DFT results

DFT-LDA gives V₃InN (space group Pm-3m) a density of states within about 0.2 eV of the Fermi energy of 1.525 states/eV per atom.
DFT (PBEsol) gives NaO4Cl (space group P42/nmc) a frequency of the lowest Γ-point optical mode (negative values denote imaginary frequencies) of -83.98 cm⁻¹, an average ε∞ of 2.203, an orientationally averaged refractive index in the long-wavelength limit of 1.484 and a birefringence Δn (ne − no) of 0.002. Measurements on NaO4Cl (Cmcm) find a size of the birefringence of 0.012. Measurements on NaO4Cl (phase not stated) find a refractive index of 1.4617 (at 589 nm, orthorhombic, single index listed).
r2SCAN meta-GGA gives Mo₂VN (space group P6₃/mmc) (remark: doubtful: it includes the strain energy of another functional's geometry) an enthalpy of formation of -0.01 eV per atom.
EAM (force field) gives Fe₃PtPdNi₇ (space group Pmm2) a cell volume per atom of 11.6 Å³ per atom.
r2SCAN meta-GGA gives Hf2RuIr (space group Fm-3m) a ρ_calc of 15.80 g/cc, a ⟨dNN⟩ of 2.810 Å, an a of 6.490 Å and a mean bond length between the Hf site and its 8 nearest neighbours of 2.810 Å.
HSE06 hybrid DFT predicts that HfMoWN₃ (space group Imm2) (pressurized to 2.5 GPa) has a density of states within about 0.2 eV of the Fermi energy of 0.372 states/eV per atom.
r2SCAN+rVV10 predicts that Pd6NiAl2 (space group Fmmm) (remark: doubtful: it includes the strain energy of another functional's geometry) has an enthalpy of formation of -0.57 eV per atom.
r2SCAN meta-GGA gives PdNiCuSn (space group Pmmm) an enthalpy of formation of -0.19 eV per atom.